cubic RhAsS (space group P2₁3)
functional: DFT-r2SCAN
mass density: 7.11 g/cc
E_hull (compound itself excluded from the hull): 7 meV/atom
energy of cohesion: 4.48 eV per atom
experiment: RhAsS (pyrite-type derivative): density = 7.22 g/cm³ (298 K, X-ray density)

tetragonal Cr₄LaN₄ (space group I4/m)
functional: r2SCAN+rVV10
mass density: 6.70 g/cc
E_hull (compound itself excluded from the hull): 76 meV/atom
energy of cohesion: 5.16 eV per atom
N(EF): 0.18 per eV per atom

tetragonal MoNb₂O₆ (space group P4₂/mnm)
functional: r2SCAN+rVV10
mass density: 6.00 g/cc
E_hull (compound itself excluded from the hull): 44 meV/atom
energy of cohesion: 6.67 eV per atom

double perovskite NbLuBa₂O₆
functional: DFT-r2SCAN
mass density: 7.19 g/cc
E_hull (compound itself excluded from the hull): -85 meV/atom
energy of cohesion: 6.60 eV per atom

monoclinic AsS₂ (space group C2)
functional: rev-vdW-DF2
mass density: 3.40 g/cc
E_hull (compound itself excluded from the hull): 3 meV/atom

rhombohedral AuAg₃O₂ (space group R-3m)
functional: DFT-r2SCAN
mass density: 8.61 g/cc
E_hull (compound itself excluded from the hull): 16 meV/atom
energy of cohesion: 3.08 eV per atom

Mg2ReIr4B2As (space group P4/mbm)
functional: DFT-r2SCAN
mass density: 13.89 g/cc
energy of cohesion: 5.80 eV per atom
N(EF): 0.344 per eV per atom

rhombohedral MnGeTe₃ (space group R-3)
functional: r2SCAN+rVV10
mass density: 5.97 g/cc
E_hull (compound itself excluded from the hull): 7 meV/atom
energy of cohesion: 3.27 eV per atom
N(EF): 0.36 per eV per atom

hexagonal PdMgLa (space group P-62m)
functional: DFT-PBEsol
mass density: 6.45 g/cc
E_hull (compound itself excluded from the hull): -14 meV/atom
N(EF): 0.72 per eV per atom

monoclinic Sc₅S₇ (space group C2/m)
functional: DFT-r2SCAN
mass density: 3.22 g/cc
E_hull (compound itself excluded from the hull): 51 meV/atom
energy of cohesion: 5.55 eV per atom
N(EF): 0.17 per eV per atom

orthorhombic AlNa₃As₂ (space group Ibam)
functional: r2SCAN+rVV10
mass density: 2.88 g/cc
E_hull (compound itself excluded from the hull): -40 meV/atom
energy of cohesion: 2.86 eV per atom
experiment: density = 2.8 g/cm³ (orthorhombic, calculated from lattice parameters, X-ray)

triclinic RhAg₁₆Y₁₅Se₃₂ (space group P1)
functional: DFT-HSE06
mass density: 5.98 g/cc
E_hull (compound itself excluded from the hull): 25 meV/atom

MgAl2GeN4 (space group Pmn21)
functional: DFT-r2SCAN
mass density: 3.89 g/cc
E_hull (compound itself excluded from the hull): 5 meV/atom
energy of cohesion: 5.17 eV per atom

delafossite CuRhO2 (space group R-3m)
functional: DFT-r2SCAN
mass density: 7.04 g/cc
E_hull (compound itself excluded from the hull): -36 meV/atom
energy of cohesion: 4.56 eV per atom

monoclinic Sn₂₃FeGe₈Te₃₂ (space group Cm)
functional: r2SCAN+rVV10
mass density: 6.28 g/cc
E_hull (compound itself excluded from the hull): 33 meV/atom
energy of cohesion: 3.27 eV per atom
N(EF): 0.00 per eV per atom

PdSe (space group P42/m)
functional: r2SCAN+rVV10
mass density: 7.78 g/cc
E_hull (compound itself excluded from the hull): -15 meV/atom
energy of cohesion: 3.95 eV per atom
N(EF): 0.05 per eV per atom
experiment: density = 7.8 g/cm³

orthorhombic Al₂Ba₅Sb₆ (space group Pbam)
functional: r2SCAN+rVV10
mass density: 5.11 g/cc
E_hull (compound itself excluded from the hull): 34 meV/atom
energy of cohesion: 3.74 eV per atom

312 MAX phase Ti₃GeC₂
functional: DFT-r2SCAN
mass density: 5.42 g/cc
energy of cohesion: 6.48 eV per atom
N(EF): 0.325 per eV per atom
experiment: density = 5.55 g/cm³

hexagonal Au₃Pd₂Ba (space group P6/mmm)
functional: DFT-r2SCAN
mass density: 12.48 g/cc
E_hull (compound itself excluded from the hull): -10 meV/atom
energy of cohesion: 3.95 eV per atom
N(EF): 0.26 per eV per atom

trigonal Cu₂BaGeSe₄ (space group P3₁21)
functional: r2SCAN+rVV10
mass density: 5.51 g/cc
E_hull (compound itself excluded from the hull): 10 meV/atom
energy of cohesion: 4.01 eV per atom
experiment: Cu2BaGeSe4 (trigonal, P31): density = 5.462 g/cm³ (single crystal, from X-ray cell)

Sr2Mn2O5 (space group Pbam)
functional: r2SCAN+rVV10
mass density: 5.47 g/cc
E_hull (compound itself excluded from the hull): -26 meV/atom
energy of cohesion: 5.49 eV per atom

monoclinic ScBa₅O₆ (space group C2/m)
functional: DFT-r2SCAN
mass density: 6.10 g/cc
E_hull (compound itself excluded from the hull): 100 meV/atom
energy of cohesion: 5.41 eV per atom
N(EF): 0.15 per eV per atom

tetragonal AlNaPo₂ (space group I4/mcm)
functional: r2SCAN+rVV10
mass density: 6.28 g/cc
E_hull (compound itself excluded from the hull): -32 meV/atom
energy of cohesion: 3.02 eV per atom

rhombohedral NpTm₆O₁₂ (space group R-3)
functional: DFT-r2SCAN
mass density: 9.49 g/cc
E_hull (compound itself excluded from the hull): -53 meV/atom